DFT results

1. initially bare Cu(111), then modified (added N: 13.7 per nm²), recoil ejection of N from the surface, kick along the outward normal to the N atom, which has 4 N-Cu bonds to the surface and is outermost, 0.66 nm² cell at 0 K, one trajectory after a recoil of 6.271 eV: r²SCAN molecular dynamics (remark: may be off, as the trajectory didn't conserve energy well) vertical rise Δz of N at 5.93 fs 0.54 Å, vertical rise Δz of N at 12.76 fs 1.07 Å, vertical rise Δz of N at 20.07 fs 1.50 Å, vertical rise Δz of N at 32.52 fs 2.01 Å, vertical rise Δz of N at 48.82 fs 2.50 Å, vertical rise Δz of N at 71.28 fs 3.04 Å